compound; case; functional; remark; ∫(ρ↑ − ρ↓) dV over the atom's Voronoi cell [electrons]
diamond cubic silicon; monovacancy, charge +1, spin 1/2, about D2d symmetry, nucleus: Si with 4 Si at 2.35 to 2.41 Å, 2.39 Å from the atom with the most spin, mean of 4 alike; DD-PBE0 on HSE06 geometries; "the ground state is unsure; may not be the lowest state of this charge; not fully relaxed; not the lowest state that a search found"; 0.000